Simulation summary

Within DFT-r2SCAN, LiInAuSn (space group F-43m) is found to have a mean atomic volume of 20.4 Å3/atom.
CdPtF₆ (space group R-3) (using the ZnPtF₆ cell parameters) was studied in DFT-PBE, where its lowest Γ-point phonon frequency excluding acoustic modes (imaginary reported as negative) equals 121.5 1/cm, its mean electronic dielectric constant ε_∞ equals 3.133, its isotropically averaged refractive index n(λ → ∞) equals 1.770 and its extraordinary minus ordinary refractive index equals 0.019.
Ge₂Si (space group Pmn2₁) was studied in SevenNet-l3i5 (machine-learned potential), where its Θ_D (elastic) equals 339.1 K.
TiO2-II (space group Pbcn) was studied in vdW-DF-cx (remark: doubtful), where its electron effective mass m* equals 2.07 m_0. Measurements on TiO2 (anatase, I41/amd) find an electron mass of 1 m_e (smallest effective mass, slightly oxygen-deficient).